At the PBE0-D3(BJ) level, gaseous IrCp(cod) (cod: 1,5-cyclooctadiene) shows a dipole moment of 0.90 D, a HOMO energy of -5.67 eV, a calculated HOMO-LUMO gap of 5.47 eV, a zero-point energy of 703.3 kJ/mol, a standard entropy at 298 K of 458 J/(mol K) and a harmonic wavenumber of the strongest infrared band of 3009 cm-1. According to ωB97M-V without VV10//ωB97X-D3(BJ), gaseous GaHEt2 (name: diethylhydridogallium) has a dipole moment of 0.64 D. According to ωB97M-V without VV10//ωB97X-D3(BJ), gaseous GeMe(CF3) (name: methyl(trifluoromethyl)germanium) has a dipole moment of 2.75 D. At the scalar-relativistic r²SCAN level, a pair of neutral He and B atoms in vacuum (μ < 0 if B is δ−, lowest-energy electronic solution found) shows a dipole moment (0.6 Å apart) of -1.37 D, a dipole moment (0.7 Å apart) of -1.53 D, a dipole moment (0.8 Å apart) of -1.62 D, a dipole moment (0.9 Å apart) of -1.66 D, a dipole moment (1 Å apart) of -3.37 D and a dipole moment (1.1 Å apart) of -3.10 D.